Computed values

clean Al(111) surface, band of the Al-Cl stretch of Cl bonded to Al and Mo (the higher in wavenumber of 2 such; 2 modes per cell) at the reacting site after the step MoCl4* → MoCl3* + Cl* (earlier: MoCl5 dissociates at its bond to Cl), computational cell 1.1 nm² in area; rev-vdW-DF2 (remark: the product may have lower forms); mean internuclear distance r of the bonds taking part in the stretch 2.216 angstrom
O vacancy adjacent to the Ge(001)/GeO₂ interface in model 2, 1.5 Å into the Ge from interface 1, total charge 0, reaction: Ge-Ge + H2O → Ge-OH + H-Ge; HSE (remark: one path at one site in one model; the products have a lower arrangement; not checked against measurements); back-reaction barrier, E_b,rev 0.67 eV; reaction energy, ΔE 1.51 eV
gas-phase protonolysis ZnCl₂ + (CH₃)₃CNH₂ → Zn((CH₃)₃CNH)Cl + HCl; collision-limit rate theory on CCSD(T)//ωB97X-D3(BJ) (remark: the same calculation in ωB97M-V missed its lab check on rates; no saddle was found, and the real rate may be far lower); decadic logarithm of an upper limit on the reaction rate constant in cm³ per molecule per second at 100 °C in the high-pressure limit -22.2; decadic logarithm of an upper limit on the reaction rate constant in cm³ per molecule per second at 200 °C in the high-pressure limit -19.4; decadic logarithm of an upper limit on the reaction rate constant in cm³ per molecule per second at 300 °C in the high-pressure limit -17.6; decadic logarithm of an upper limit on the reaction rate constant in cm³ per molecule per second at 400 °C in the high-pressure limit -16.3
monoclinic zirconium dioxide (P2₁/c, no. 14), Tc at the Zr position (Tc_Zr), charge +2, spin 1/2, about C1 symmetry, nucleus: O with 1 Tc at 2.15 Å, 3 Zr at 2.18 to 2.31 Å and 2 O at 2.38 to 2.44 Å, 2.15 Å from the atom with the most spin; DD-PBE0 on HSE06 geometries; isotropic ¹⁷O hyperfine constant A_iso 2.11 MHz; ¹⁷O anisotropic HFCC A_aniso (A∥ = A_iso + 2A_aniso) 2.94 MHz; ¹⁷O C_Q -4.06 MHz; net unpaired spin inside the atomic Voronoi polyhedron -0.005 electrons
a bilayer of GaSe-type Ga2SeTe (Se-Ga-Ga-Te from the bottom) on ZrSe2 in AbC AccA stacking, sites lettered from the bottom, anions in capitals, strained to a common lattice; HSE06 on r²SCAN+rVV10 geometries (remark: not checked against measurements); energy of the valence band top at the Gamma point measured from the vacuum level above -5.323 eV; layer-resolved VBM weight (layer 1, numbered bottom to top) 0.00 %; layer-resolved VBM weight (layer 2, numbered bottom to top) 100 %; vacuum-aligned CBM at M (top-side vacuum reference) -4.612 eV; layer 1 character of the conduction-band minimum (bottom layer = 1) 99 %; layer 2 character of the conduction-band minimum (bottom layer = 1) 1 %
wurtzite ZnO (P63mc), P on O's site, charge -1, C3v symmetry; r²SCAN; ⟨d(P–Zn)⟩ over 4 Zn neighbors of the defect P 2.210 angstrom; net μ_spin 0 Bohr magnetons
amorphous In-Zn oxide (In:Zn = 2:1), In atom (neighbours O at 2.13, 2.17, 2.17 and 2.18 Å; nearest metal Zn at 3.10 Å; 2.05 Å from the defect) with the most spin in its sphere at an O vacancy holding one H (charge 0; as H on metal; the missing O was bonded to 2 In and 1 Zn; nearest metals In at 2.1 Å, In at 2.2 Å, Zn at 2.8 Å, In at 3.5 Å and Zn at 3.7 Å); LAK on r²SCAN geometries (remark: not checked against measurements; a learned potential made the glass; it may ionize in a larger cell; the isotropic part lacks core polarization; this form is never the stable one in HSE06); a_iso(¹¹⁵In) 5118 MHz; principal value of A(¹¹⁵In) with the smallest magnitude 5021 MHz; middle eigenvalue of the In-115 hyperfine matrix (ordered by magnitude) 5029 MHz; ¹¹⁵In A-tensor principal value (largest by absolute value) 5303 MHz
amorphous In-Zn oxide (In:Zn = 5:1), O atom (bonded to 3 In and 1 Zn; 3.87 Å from the defect) at an O vacancy (charge +2; the missing O was bonded to 2 In and 1 Zn; nearest metals Zn at 2.1 Å, In at 2.5 Å, In at 2.5 Å, Zn at 2.6 Å and In at 3.4 Å); HSE06 on r²SCAN geometries (remark: such values missed their lab check; a learned potential made the glass); ¹⁷O quadrupole coupling C_Q (eQV_zz/h) 3.94 MHz
aminated monoclinic HfO2(001), with 3.8 bridging NH2 and 3.8 bridging OH per nm², band of the scissor of NH2 bonded to two Hf (2 modes per cell) at the reacting site after the step N-H* + HfCl4 → N-HfCl3* + HCl, 1.1 nm² cell; rev-vdW-DF2 (remark: such values missed their lab check in r2SCAN+rVV10; the product may have lower forms); mean harmonic wavenumber weighted by IR intensity 1528 cm^-1
Ga7AlAs8 (F-43m), interstitial Ag, an ordered alloy, in the growth that favours it most, with chemical potentials relative to the elements of 0 eV for Ag; r²SCAN with HSE06 band edges (remark: a lower state may be missing; not checked against measurements); defect formation energy at the valence band maximum (q = +1) 1.37 eV; formation energy with the Fermi level at midgap 2.11 eV
nickel (Fm-3m, no. 225), Br interstitial defect (Brᵢ), FM, other low-energy site, Br–Ni CN = 7, distance to nearest ideal Ni site = 1.52 Å; RPBE; smallest ħω of the three localized Br modes in a rigid host lattice 27 meV; energy quantum of the second-highest of the three localised bromine vibrations with the host held fixed 30 meV; energy of the highest of the three local vibrational modes of Br in a frozen host lattice 31 meV
ferroelectric Pca2_1 Hf₀.₅Zr₀.₅O₂(001) film sandwiched between Ta-terminated TaN(111) electrodes under short-circuit conditions, 8 cation planes thick, ordered alloy, rock-salt TaN strained to fit the film, abrupt single-domain model, polarization counted from cubic fluorite, with 1/2 N added for each outermost cation at its top interface, polarized toward the top interface, at the interface that the polarization points toward; r²SCAN+rVV10 (remark: not checked against measurements; an electrode reconstructed; the film became distorted at an interface; the film reconstructed here); N_contacts/A for N(film)–Ta(electrode) 11.4 per nm²; minimum distance between N in the film and Ta in the electrode 2.09 angstrom; average N(film)–Ta(electrode) bond length 2.21 angstrom; N_contacts/A for O(film)–Ta(electrode) 22.7 per nm²; minimum distance between O in the film and Ta in the electrode 2.11 angstrom; average O(film)–Ta(electrode) bond length 2.17 angstrom
clean InAs(110), reaction AsH3(g) → AsH2* + H* (dissociative adsorption; AsH2 goes to the In atom and H to the As atom) at two bonded surface atoms (bare In and bare As), 1.57 nm² cell; r²SCAN+rVV10 (remark: this method missed its lab check on barriers); activation energy from the adsorbed state 1.19 eV; relative energy of the transition state (zero = separated reactants) 0.60 eV; reverse barrier height E_b,rev 1.28 eV
amorphous In-Ga-Zn-O (In:Ga:Zn = 3:2:1), Ga atom (with a share of the trapped electrons; neighbours O at 1.89, 1.90 and 1.93 Å; nearest metal Zn at 2.53 Å; 1.65 Å from the defect) at an O vacancy (charge 0; the missing O was bonded to 1 In, 1 Ga and 1 Zn; nearest metals Zn at 1.5 Å, Ga at 1.7 Å, In at 2.5 Å, In at 3.1 Å and Ga at 3.4 Å); r²SCAN ΔSCF (remark: not checked against measurements; a learned potential made the glass); Ga 2p binding energy relative to the average for gallium in the defect-free film -0.50 eV
amorphous In-Ga-Zn-O (In:Ga:Zn = 1:2:1), O atom (bonded to 1 In, 1 Ga and 1 Zn; 2.76 Å from the defect) at an O vacancy with two H 2.2 and 4.7 Å away (charge +2; as one H on metal and a hydroxyl; the missing O was bonded to 2 In, 1 Ga and 1 Zn; the metals nearest to the vacant site are Zn at 2.0 Å, Ga at 2.1 Å, In at 2.5 Å, In at 2.9 Å and Ga at 3.2 Å); r²SCAN (remark: not checked against measurements; a learned potential made the glass; without the cell's charged background, about 0.2 eV higher per unit of positive charge; with the core hole its sign may differ); initial-state contribution to the O 1s binding energy shift from the average over O atoms in the defect-free film -0.56 eV; initial-state oxygen 1s core-electron binding energy minus that of the same atom without the defect -0.17 eV
InGaAs2, recoiling As atom, CuAu-ordered zinc blende structure, bonded to 2 Ga and 2 In, 144-atom cell at 0 K, kicked along [0.53 -1 -0.79], 57° from pointing at a bonded neighbour, on a line that passes 1.5 Å from the In atom 4.7 Å ahead, one trajectory after a recoil of 11.9 eV; PBEsol on r²SCAN geometries (remark: not checked against measurements); max. PE over trajectory frames (perfect lattice taken as zero) 8.37 eV